Computed values

compound & space group & case & theory & remark & result \\
\hline
bare copper(111) & - & RuO4 adsorbed on a full inhibitor layer of diethyl sulfide (bound by Et2S → C4H9S* + ½ H2; 2.7 per nm²), less one molecule per cell,, slab cell with a surface area of 1.48 nm² & r2SCAN+rVV10 & - & d$_{min}$(O_molecule–Cu_surface) 1.98 Å; vertical distance of the precursor's Ru above the undisturbed layer's highest heavy atom -1.2 Å; net Bader charge of the adsorbed molecule -2.12 e \\
bare ruthenium(0001) & - & reaction [C2H5S]* + Ru(EtCp)2 → EtCp* + [C2H5S]Ru(EtCp) (Ru(EtCp)2 = bis(ethylcyclopentadienyl)ruthenium) at a full inhibitor layer of diethyl sulfide (bound by Et2S → C2H5S* + C2H5*; 2.5 per nm²), slab cell with a surface area of 1.57 nm² & r2SCAN+rVV10 & not checked against measurements & energy of the adsorbed products relative to the separated reactants 1.32 eV; overall reaction energy, separated reactants to separated products 2.51 eV \\
hydrogen interstitial in a-Ga$_{2}$O$_{3}$ & - & charge 0, H coordinated by 2 Ga (1.77 Å, 1.94 Å), nearest-neighbour O of H at 1.54 Å & r²SCAN & a learned potential made the glass & net Bader charge of H -0.07 e \\
free pair of neutral scandium and manganese atoms & - & lowest-lying state found, central collision (b = 0), energy in the centre-of-mass frame & scalar-relativistic LDA & not checked against measurements & minimum interatomic separation R$_{min}$ in a collision at 1000 eV 0.4982 Å; minimum interatomic separation R$_{min}$ in a collision at 3000 eV 0.3333 Å \\
amorphous In-Ga-Zn oxide (In:Ga:Zn = 3:2:1) & - & In atom (neighbours O at 2.10, 2.16, 2.17, 2.19 and 2.22 Å; nearest metal Zn at 2.94 Å; 4.79 Å from the defect) at an O vacancy (charge +1; the missing O was bonded to 3 In and 1 Ga; nearest metals In at 1.6 Å, Ga at 2.0 Å, In at 2.5 Å, In at 2.7 Å and Zn at 3.3 Å) & LAK on r2SCAN geometries & not checked against measurements; a learned potential made the glass; it may ionize in a larger cell; the isotropic part lacks core polarization; this form is never the stable one in HSE06 & ¹¹⁵In isotropic hyperfine coupling constant 262 MHz; A$_{min}$(¹¹⁵In) (hyperfine principal value of smallest magnitude) 260 MHz; ¹¹⁵In hyperfine coupling tensor principal component (intermediate in magnitude) 262 MHz; principal hyperfine parameter A$_{ii}$ of ¹¹⁵In (largest in magnitude) 263 MHz \\
clean (111) surface of palladium & - & - & r2SCAN on r2SCAN+rVV10 geometries & - & work function φ 5.28 eV \\
beta-Si3N4 & P63/m & S on N's site, charge -2, spin 1/2, on the N site with 3 Si at a mean 1.74 Å, about C1 symmetry, nucleus: S with 2 Si at 2.21 to 2.22 Å, part of the defect, 2.21 Å from the atom with the most spin & r2SCAN on HSE06 geometries & this charge is never the stable one & ³³S nuclear quadrupole coupling constant 13.0 MHz; net spin within the atom's Voronoi cell 0.136 electrons \\
an isolated pair of neutral As and Hf atoms & - & lowest electronic state found, relative to the separate atoms & scalar-relativistic LDA & not checked against measurements & V(r = 0.35 Å) 8213.1 eV; V(r = 0.4 Å) 5553.8 eV; V(r = 0.45 Å) 3893.7 eV; V(r = 0.5 Å) 2799.6 eV; V(r = 0.6 Å) 1485.6 eV; V(r = 0.7 Å) 813.8 eV \\
single Cr atom on freestanding GaS monolayer with one S vacancy in the top S layer & - & at the saddle point for penetration through the sheet & r2SCAN+rVV10 & - & atom height above the monolayer mid-plane -2.57 Å; q$_{Bader}$(Cr) 0.92 e; Hirshfeld magnetic moment of Cr 3.57 μ_B; total magnetisation 4 μ_B; d$_{min}$(Cr–S) 2.23 Å; d$_{min}$(Cr–Ga) 2.54 Å \\
the reaction SiCl3I* → SiCl2I* + Cl* on Co/Si-terminated CoSi(100) & - & - & harmonic transition-state theory on RPBE//rev-vdW-DF2 & DFT didn't follow the whole path; the reactant is unbound in this method, so this means little & decadic logarithm of the forward rate coefficient in s⁻¹ at 200 °C 9.7; decadic logarithm of the forward rate coefficient in s⁻¹ at 300 °C 10.2; decadic logarithm of the forward rate coefficient in s⁻¹ at 400 °C 10.5 \\
SiBrCl(ads) on the mixed Si–Ti termination of C54-TiSi$_{2}$(131) (unit cell edges a < b < c) & - & - & RPBE//rev-vdW-DF2 & the same calculation in rev-vdW-DF2 missed its lab check; some starts fell apart, so it may be short-lived & formation energy referenced to gas-phase HCl, SiH$_{4}$, HBr and H$_{2}$ -2.73 eV \\
ring fragment cyclo[CH(SiCl)CHCHCHCH] adsorbed on the Si-terminated CoSi$_{2}$(111) facet & - & - & rev-vdW-DF2 & - & adsorbate net charge from Bader charge analysis -0.85 e; adsorption-induced work function change at a coverage of one adsorbate per 1.12 nm² -0.45 eV; highest adsorbate normal-mode frequency (harmonic approximation) 3103 1/cm \\